Computed values

A Nb dopant on a Ta site (Nb_Ta) (site 1 of 2) in HfTa3C4 (space group I4/mmm) (1/12 substitution) was studied in BEEF-vdW, where its density of states within about 0.4 eV of the Fermi level equals 0.292 states/eV per atom.